- GaRh4TiMg2 (P4/mmm): DFT (r2SCAN) ε_2^inter(0.5 eV) 38, ε_2^inter(0.75 eV) 33, ε_2^inter(1 eV) 29, ε_2^inter(1.25 eV) 27, ε_2^inter(1.5 eV) 22, ε_2^inter(2 eV) 20
- Sn2Ga2Ag (P4/mbm): DFT (r2SCAN) ε_2^inter(0.5 eV) 156, ε_2^inter(0.75 eV) 126, ε_2^inter(1 eV) 76, ε_2^inter(1.25 eV) 52, ε_2^inter(1.5 eV) 38, ε_2^inter(2 eV) 26
- Au5MgSr (I-4m2): DFT (r2SCAN) ε_2^inter(0.5 eV) 68, ε_2^inter(0.75 eV) 35, ε_2^inter(1 eV) 32, ε_2^inter(1.25 eV) 34, ε_2^inter(1.5 eV) 28, ε_2^inter(2 eV) 18
- Pt4Lu3 (R-3): DFT (r2SCAN) ε_2^inter(0.5 eV) 82, ε_2^inter(0.75 eV) 55, ε_2^inter(1 eV) 51, ε_2^inter(1.25 eV) 36, ε_2^inter(1.5 eV) 29, ε_2^inter(2 eV) 18
- Ga3In4AgSr2 (P-4m2): DFT (r2SCAN) ε_2^inter(0.5 eV) 45, ε_2^inter(0.75 eV) 29, ε_2^inter(1 eV) 28, ε_2^inter(1.25 eV) 24, ε_2^inter(1.5 eV) 23, ε_2^inter(2 eV) 28
- Mg4Ba3Ge4 (Immm): DFT (r2SCAN) ε_2^inter(0.5 eV) 2.3, ε_2^inter(0.75 eV) 5.5, ε_2^inter(1 eV) 6.8, ε_2^inter(1.25 eV) 11, ε_2^inter(1.5 eV) 14, ε_2^inter(2 eV) 21
- Zn6Ir (Fm-3m): DFT (r2SCAN) ε_2^inter(3 eV) 17, ε_2^inter(5 eV) 8.7
- SnPdMg (F-43m): DFT (r2SCAN) ε_2^inter(3 eV) 3.3, ε_2^inter(5 eV) 5.2
- Ca2HfNbAs4 (P2/m): DFT (r2SCAN) ε_2^inter(0.5 eV) 15, ε_2^inter(0.75 eV) 15, ε_2^inter(1 eV) 14, ε_2^inter(1.25 eV) 13, ε_2^inter(1.5 eV) 12, ε_2^inter(2 eV) 8.8
- SnAgLa (P63mc): DFT (r2SCAN) ε_2^inter(0.5 eV) 4.3, ε_2^inter(0.75 eV) 12, ε_2^inter(1 eV) 18, ε_2^inter(1.25 eV) 19, ε_2^inter(1.5 eV) 36, ε_2^inter(2 eV) 21
- BiInPt5 (P4/mmm): DFT (r2SCAN) ε_2^inter(0.5 eV) 79, ε_2^inter(0.75 eV) 59, ε_2^inter(1 eV) 73, ε_2^inter(1.25 eV) 50, ε_2^inter(1.5 eV) 39, ε_2^inter(2 eV) 30
- ZnCu2NiLa (Imm2): DFT (r2SCAN) ε_2^inter(3 eV) 11, ε_2^inter(5 eV) 4.5
- IrRu4Zr5 (P4/mmm): DFT (r2SCAN) ε_2^inter(0.5 eV) 64, ε_2^inter(0.75 eV) 44, ε_2^inter(1 eV) 31, ε_2^inter(1.25 eV) 26, ε_2^inter(1.5 eV) 25, ε_2^inter(2 eV) 19
- Ba2GaSn3 (Pmm2): DFT (r2SCAN) ε_2^inter(0.5 eV) 37, ε_2^inter(0.75 eV) 26, ε_2^inter(1 eV) 17, ε_2^inter(1.25 eV) 13, ε_2^inter(1.5 eV) 12, ε_2^inter(2 eV) 16
- Ca3Pd20Si6 (Fm-3m): DFT (r2SCAN) ε_2^inter(0.5 eV) 38, ε_2^inter(0.75 eV) 30, ε_2^inter(1 eV) 35, ε_2^inter(1.25 eV) 31, ε_2^inter(1.5 eV) 29, ε_2^inter(2 eV) 13
- Ir5TaZr6 (Cmmm): DFT (r2SCAN) ε_2^inter(0.5 eV) 86, ε_2^inter(0.75 eV) 58, ε_2^inter(1 eV) 48, ε_2^inter(1.25 eV) 40, ε_2^inter(1.5 eV) 35, ε_2^inter(2 eV) 25